Calculated properties

HSE06-D3(BJ)//r2SCAN+rVV10 with a ωB97M-V cluster correction predicts that the reaction H2S(g) → SH* + H* (dissociative adsorption) at the two atoms of one dimer (bare Si and bare Si) on hydrogen-passivated (2×1) reconstruction of the silicon (001) surface, outside the reaction site (2.36 nm² supercell) (remark: not checked against measurements) has an adsorption energy before reaction, E(adsorbed) − E(separated) of -0.77 eV and an energy of the product relative to the separated reactants of -2.80 eV.